According to PBEsol, the band of the bend of OH bonded to Hf (one mode per cell) at the reacting site before the step Hf-O-H* + SiMe3(NMe2) → Hf-O-SiMe3* + HNMe2 (earlier: HfCl4 binds at O-H and loses Cl as HCl, then H2O replaces the grafted group's Cl with OH, releasing HCl (three times)) on (101)-oriented alpha-cristobalite SiO₂ with 4.9 Q3 Si-OH surface sites per nm² (1.6 nm² supercell) (remark: not checked against measurements; less sure, as it couples to atoms that were held; rough, from few k-points) has an infrared intensity (per cell, summed over both in-plane directions) of 130 km/mol.